Calculated properties

With r2SCAN+rVV10, we obtain for nickel ditelluride (R-3m) (remark: the crystal is unstable) an energy given off on taking up solid S of 0.38 eV per S atom.

Calculations on Rh$_{2}$NbAl (P4/mmm) with r2SCAN yield an energy given off on taking up solid S of 2.09 eV per S atom and a mass that the first step takes up as S of 4.4 %.